First-principles data

Q: What does DFT-LDA give for L12 Fe3Pt?
A: The mean Fermi velocity is 2.890 10⁵ m/s, the spin polarisation near the Fermi level is -35.36 % and the largest spin moment on one atom is 2.603 μB.
Experimentally, Fe3Pt (Pm-3m) has an ordered moment of 2.7 μB (ordered fcc, for Fe).

Task: estimate the DFT (PBEsol) result for L12 TiCo3 (+2.4% uniaxial strain along [111]).
Answer: mean Fermi velocity 2.393 10⁵ m/s, largest spin moment on one atom 1.124 μB, energy relative to the unstrained cell 6.399 meV/atom and uniaxial stress, positive in tension 7.736 GPa